{"compound": "CoZrO3", "space_group": "R-3", "method": "vdW-DF-cx+U", "net magnetization [μB per atom]": 0.6}
{"compound": "RuPd3", "space_group": "Pm-3m", "method": "GGA-PBEsol", "remark": "doubtful", "Fermi velocity averaged over the Fermi surface [10⁵ m/s]": 3.324}
{"compound": "Ge₂H₆O₂S", "space_group": "Cmcm", "system": "-1.5% axial strain in the [010] direction", "method": "rVV10", "remark": "doubtful", "hole eff. mass (directional harmonic avg.) [m₀]": 1.182}
{"compound": "RbMgCrBr₆", "space_group": "P312", "method": "GGA-PBEsol", "cell volume per atom [Å^3/atom]": 33}
{"compound": "RbCdCl₂Br", "space_group": "P4/mmm", "method": "TASK", "hole eff. mass (directional harmonic avg.) [m₀]": 0.607}
{"compound": "Na₂H₁₆SO₁₂", "space_group": "P-1", "system": "biaxially strained by +0.75% in the (001) plane", "method": "r²SCAN+D3(BJ)", "energy relative to the unstrained structure [meV per atom]": 0.138, "direction-averaged in-plane stress σip (positive for tension) [GPa]": 0.422}
{"compound": "1T-SiTe2", "space_group": "P-3m1", "method": "r²SCAN+D4", "electronic DOS in a window of about ±0.2 eV centered on the Fermi energy [states/eV per atom]": 0.402, "Fermi velocity averaged over the Fermi surface [10⁵ m/s]": 5.176}
{"compound": "Cu₂ZnSiS₃Te", "space_group": "Amm2", "system": "Cm site ordering, fraction of unlike pairs = 42%", "method": "GGA-PBEsol", "cell volume per atom [Å^3/atom]": 19}
{"compound": "Ta₂WS₄Se₂", "space_group": "P3m1", "method": "r²SCAN+D3(BJ)", "computed band gap Eg [eV]": 0.0}
{"compound": "CsBS₂", "space_group": "Immm", "method": "GGA-PBEsol", "enthalpy of formation [eV atom⁻¹]": -0.9}
{"compound": "Sc₂SbS", "space_group": "Pmmn", "method": "HSEsol", "electronic DOS in a window of about ±0.2 eV centered on the Fermi energy [states/eV per atom]": 0.391}
{"compound": "GeSi₅", "space_group": "P3m1", "method": "GW (G0W0@PBEsol)", "computed band gap Eg [eV]": 0.8}